Computed values

Compound  Symmetry  System  Method  Remark  Result
Si2CN4  Aea2  point defect F_N, lattice site of multiplicity 8 and Wyckoff letter b, bonded to 1 C, bond lengths averaging 1.21 Å  r2SCAN  -  minimum F–Si interatomic distance in charge state 0 1.58 angstrom; distance of the F atom from the lattice site, charge 0 0.34 angstrom
alpha-quartz SiO2  P3221  point defect F_i  DD-RSH-CAM  the guest may have taken a host atom's site  minimum F–Si interatomic distance in charge state +1 1.65 angstrom
4H-SiC  -  point defect F_C, lattice site of multiplicity 2 and Wyckoff letter b, bonded to 4 Si, bond lengths averaging 1.88 Å  DD-RSH-CAM  -  minimum F–Si interatomic distance in charge state +2 1.80 angstrom; distance of the F atom from the lattice site, charge +2 0.49 angstrom; minimum F–Si interatomic distance in charge state +1 1.74 angstrom; distance of the F atom from the lattice site, charge +1 0.79 angstrom; minimum F–Si interatomic distance in charge state 0 1.64 angstrom; distance of the F atom from the lattice site, charge 0 0.78 angstrom
sinoite (Si2ON2)  -  point defect F_N  HSE06  -  minimum F–Si interatomic distance in charge state +2 1.76 angstrom; distance of the F atom from the lattice site, charge +2 0.27 angstrom; minimum F–Si interatomic distance in charge state 0 1.61 angstrom; distance of the F atom from the lattice site, charge 0 1.49 angstrom; minimum F–Si interatomic distance in charge state -1 1.78 angstrom; distance of the F atom from the lattice site, charge -1 1.70 angstrom